crystal; system; functional; remark; median activation energy of permeability for 5 model cells (peak of the lowest-barrier path across the glass, gas-phase reference) [eV]; median migration energy Em of 5 model cells (deepest site to the peak of the lowest-barrier path across the glass) [eV]
amorphous SiO2 of ordinary density, built by bond switching; one Kr atom; rev-vdW-DF2 on r2SCAN+rVV10 geometries; "the same calculation in r2SCAN+rVV10 missed its lab check on average over such films; the glass is a bond-switching model"; 1.57; 1.72